Calculated properties

MoCl5 adsorbed on a full inhibitor layer of phenylphosphonic acid (bound by PhPO3H2 → PC6H6O3* + ½ H2; 2.0 per nm²), less one molecule per cell, on clean W(110) (1.48 nm² periodic slab, gas held at 10 Pa) was studied in transition-state theory on r2SCAN+rVV10 (remark: not checked against measurements; with estimated vibrations), where its log10 θeq of the intact molecule at 400 °C, neglecting reactions equals 0.0.

Within transition-state theory on optB88-vdW//r2SCAN+rVV10, WF6 adsorbed on a full inhibitor layer of (dimethylamino)trimethylsilane (bound by SiMe3(NMe2) + H* → SiC3H9* + C2H7N; 2.7 per nm²) on amorphous Al2O3 with 7.2 OH per nm² (1.11 nm² cell, gas at 10 Pa) (remark: not checked against measurements; one patch of a glass that a learned potential made; the slab has a lower form; with estimated vibrations) is found to have a log10 θeq of the intact molecule at 400 °C, neglecting reactions of -8.6.

Within transition-state theory on ωB97M-V//r2SCAN+rVV10, H2O adsorbed on a full inhibitor layer of butanoic acid (bound by nPrCOOH + OH* → C4H7O2* + H2O; 3.4 per nm²) on amorphous SiO2 with 4.1 OH/nm² (1.45 nm² periodic slab, gas held at 10 Pa) (remark: r2SCAN+rVV10 missed its lab check on layers' densities and losses; one patch of a glass that a learned potential made; the slab has a lower form) is found to have a log10 θeq of the intact molecule at 250 °C, neglecting reactions of -7.5.

Bis(cyclopentadienyl)dimethylhafnium adsorbed on a full inhibitor layer of (dimethylamino)trimethylsilane (bound by SiMe3(NMe2) → SiC5H14N* + ½ H2; 1.9 per nm²) on bare Ru(0001) (1.57 nm² cell, gas at 10 Pa) was studied in transition-state theory on rev-vdW-DF2//r2SCAN+rVV10 (remark: not checked against measurements; with estimated vibrations), where its log10 θeq of the intact molecule at 250 °C, neglecting reactions equals -9.6.

Dicarbonyl(cyclopentadienyl)cobalt adsorbed on a full inhibitor layer of butanethiol (bound by BuSH → C4H9S* + ½ H2; 6.1 per nm²), less one molecule per cell, on clean Cu(111) (1.48 nm² periodic slab, gas held at 10 Pa) was studied in transition-state theory on rev-vdW-DF2//r2SCAN+rVV10 (remark: not checked against measurements; with estimated vibrations), where its log10 θeq of the intact molecule at 250 °C, neglecting reactions equals -10.1.

Within transition-state theory on rev-vdW-DF2//r2SCAN+rVV10, bis(ethylcyclopentadienyl)ruthenium adsorbed on aminated m-HfO2(001) (3.8 μ-NH2 and 3.8 μ-OH per nm²) (1.06 nm² periodic slab, gas held at 10 Pa) (remark: not checked against measurements; crowded by its periodic images; the slab has a lower form) is found to have a log10 θeq of the intact molecule at 250 °C, neglecting reactions of -6.9.

Within transition-state theory on r2SCAN+rVV10, bis(ethylcyclopentadienyl)ruthenium adsorbed on a full inhibitor layer of 1-octanethiol (bound by OctSH → C8H17S* + ½ H2; 5.6 per nm²) on bare TiN(100) (1.78 nm² cell, gas at 10 Pa) (remark: not checked against measurements; its electronic state is in doubt; with estimated vibrations) is found to have a log10 θeq of the intact molecule at 250 °C, neglecting reactions of -10.6.

Within transition-state theory on r2SCAN+rVV10, H2 adsorbed on Si(100)-(2×1), with one H on each dimer atom, carrying the product of Ru(chd)(CO)3 → Ru(chd)(CO)2* + CO (1.18 nm² periodic slab, gas held at 10 Pa) (remark: not checked against measurements) is found to have a log10 θeq of the intact molecule at 250 °C, neglecting reactions of -7.5.